Simulation summary

Crystal; Symmetry; System; Functional; Cleavage energy Ecl [J/m2]
SbS2; C2/m; sheet, 2 layers; rVV10; 0.51